Computed values

Nb<sub>6</sub>Li<sub>5</sub>O<sub>18</sub> (P1) / DFT (r2SCAN) / E(lowest collinear) − E(spin spiral): 0.0 meV per magnetic atom / relative reduction in the energy cost of a spin twist due to competing magnetic couplings: 15 % / angle away from parallel or antiparallel alignment for the spiral's nearest rotating spins: 0.00 degrees / turn angle per unit length of the magnetic spiral: 0 ° per nm
Cu3FeRh4O9 (P-6m2) / r2SCAN+U+rVV10 / E(lowest collinear) − E(spin spiral): 17.6 meV per magnetic atom / turn angle per unit length of the magnetic spiral: 770 ° per nm / modulation period of the spiral spin structure: 5 Å / angle away from parallel or antiparallel alignment for the spiral's nearest rotating spins: 60 degrees
Cu8Cr4Ge7O24 (P2/m) / r2SCAN+U / E(lowest collinear) − E(spin spiral): 1.3 meV per magnetic atom / turn angle per unit length of the magnetic spiral: 268 ° per nm / modulation period of the spiral spin structure: 13 Å / angle away from parallel or antiparallel alignment for the spiral's nearest rotating spins: 80 degrees
Bi2Zn2Mn3In4Te8 (Pmm2) / r2SCAN+rVV10 / E(lowest collinear) − E(spin spiral): 3.4 meV per magnetic atom / turn angle per unit length of the magnetic spiral: 214 ° per nm / modulation period of the spiral spin structure: 17 Å / angle away from parallel or antiparallel alignment for the spiral's nearest rotating spins: 84 degrees
GaFe<sub>3</sub>O<sub>6</sub> (Cm) / r2SCAN+U / E(lowest collinear) − E(spin spiral): 4.4 meV per magnetic atom / turn angle per unit length of the magnetic spiral: 256 ° per nm / modulation period of the spiral spin structure: 14 Å / angle away from parallel or antiparallel alignment for the spiral's nearest rotating spins: 78 degrees
Zn<sub>2</sub>VO<sub>9</sub>P<sub>2</sub> (I4cm) / r2SCAN+U / E(lowest collinear) − E(spin spiral): 0.0 meV per magnetic atom / angle away from parallel or antiparallel alignment for the spiral's nearest rotating spins: 0.00 degrees / turn angle per unit length of the magnetic spiral: 0 ° per nm
MnSr<sub>2</sub>O<sub>3</sub> (Pca2<sub>1</sub>) / DFT (r2SCAN) / E(lowest collinear) − E(spin spiral): 2.7 meV per magnetic atom / angle away from parallel or antiparallel alignment for the spiral's nearest rotating spins: 71 degrees
CoO (P42/mnm) / r2SCAN+U / E(lowest collinear) − E(spin spiral): 0.0 meV per magnetic atom / turn angle per unit length of the magnetic spiral: 0 ° per nm / angle away from parallel or antiparallel alignment for the spiral's nearest rotating spins: 0.00 degrees / relative reduction in the energy cost of a spin twist due to competing magnetic couplings: 10 %
Ga<sub>2</sub>CuO<sub>4</sub> (Imma) / r2SCAN+U / E(lowest collinear) − E(spin spiral): 0.3 meV per magnetic atom
Ru<sub>2</sub>MgO<sub>8</sub> (P1) / r2SCAN+rVV10 / E(lowest collinear) − E(spin spiral): 0.0 meV per magnetic atom / relative reduction in the energy cost of a spin twist due to competing magnetic couplings: 0.00 % / angle away from parallel or antiparallel alignment for the spiral's nearest rotating spins: 0.00 degrees / turn angle per unit length of the magnetic spiral: 0 ° per nm
GaFe<sub>6</sub>B<sub>2</sub> (Immm) / DFT (r2SCAN) / E(lowest collinear) − E(spin spiral): 0.0 meV per magnetic atom / angle away from parallel or antiparallel alignment for the spiral's nearest rotating spins: 0.00 degrees / turn angle per unit length of the magnetic spiral: 0 ° per nm
CuSO4·H2O (P-1) / r2SCAN+U / E(lowest collinear) − E(spin spiral): 0.0 meV per magnetic atom / angle away from parallel or antiparallel alignment for the spiral's nearest rotating spins: 0.00 degrees / turn angle per unit length of the magnetic spiral: 0 ° per nm
Cr<sub>3</sub>Sc<sub>2</sub>S<sub>12</sub> (P321) / DFT (r2SCAN) / E(lowest collinear) − E(spin spiral): 0.0 meV per magnetic atom / turn angle per unit length of the magnetic spiral: 0 ° per nm / angle away from parallel or antiparallel alignment for the spiral's nearest rotating spins: 0.00 degrees
RbCuPdF5 (Imma) / r2SCAN+U / E(lowest collinear) − E(spin spiral): 0.0 meV per magnetic atom / angle away from parallel or antiparallel alignment for the spiral's nearest rotating spins: 0.00 degrees / turn angle per unit length of the magnetic spiral: 0 ° per nm
CuCo2O4 (I41/amd) / r2SCAN+U / E(lowest collinear) − E(spin spiral): 2.0 meV per magnetic atom / turn angle per unit length of the magnetic spiral: 358 ° per nm / modulation period of the spiral spin structure: 10 Å / angle away from parallel or antiparallel alignment for the spiral's nearest rotating spins: 67 degrees
WCrO<sub>4</sub> (Cmmm) / r2SCAN+U / E(lowest collinear) − E(spin spiral): 0.0 meV per magnetic atom / turn angle per unit length of the magnetic spiral: 0 ° per nm / angle away from parallel or antiparallel alignment for the spiral's nearest rotating spins: 0.00 degrees / relative reduction in the energy cost of a spin twist due to competing magnetic couplings: 45 %
CaMg12V5O18 (Cm) / r2SCAN+U / E(lowest collinear) − E(spin spiral): 6.7 meV per magnetic atom
MnBa<sub>3</sub>AsF<sub>5</sub> (P6<sub>3</sub>mc) / r2SCAN+U / E(lowest collinear) − E(spin spiral): 4.0 meV per magnetic atom / turn angle per unit length of the magnetic spiral: 545 ° per nm / modulation period of the spiral spin structure: 7 Å / angle away from parallel or antiparallel alignment for the spiral's nearest rotating spins: 60 degrees
FeLu<sub>4</sub>SbO<sub>10</sub> (P2<sub>1</sub>/c) / r2SCAN+U / E(lowest collinear) − E(spin spiral): 0.0 meV per magnetic atom / angle away from parallel or antiparallel alignment for the spiral's nearest rotating spins: 0.00 degrees / turn angle per unit length of the magnetic spiral: 0 ° per nm
Ag2NiCl6 (C2/m) / r2SCAN+U / E(lowest collinear) − E(spin spiral): 0.0 meV per magnetic atom / turn angle per unit length of the magnetic spiral: 0 ° per nm / angle away from parallel or antiparallel alignment for the spiral's nearest rotating spins: 0.00 degrees / relative reduction in the energy cost of a spin twist due to competing magnetic couplings: 80 %
Ir<sub>2</sub>Fe (P-3m1) / DFT (r2SCAN) / E(lowest collinear) − E(spin spiral): 0.0 meV per magnetic atom / turn angle per unit length of the magnetic spiral: 0 ° per nm / angle away from parallel or antiparallel alignment for the spiral's nearest rotating spins: 0.00 degrees / relative reduction in the energy cost of a spin twist due to competing magnetic couplings: 50 %
InWO4 (Cmmm) / r2SCAN+U / E(lowest collinear) − E(spin spiral): 0.0 meV per magnetic atom / angle away from parallel or antiparallel alignment for the spiral's nearest rotating spins: 0.00 degrees / turn angle per unit length of the magnetic spiral: 0 ° per nm
GaSc<sub>2</sub>FeCoO<sub>7</sub> (Pmma) / r2SCAN+U / E(lowest collinear) − E(spin spiral): 5.9 meV per magnetic atom / turn angle per unit length of the magnetic spiral: 420 ° per nm
Gd<sub>4</sub>Ba<sub>3</sub>O<sub>9</sub> (R32) / DFT (r2SCAN) / E(lowest collinear) − E(spin spiral): 0.0 meV per magnetic atom / angle away from parallel or antiparallel alignment for the spiral's nearest rotating spins: 0.00 degrees / turn angle per unit length of the magnetic spiral: 0 ° per nm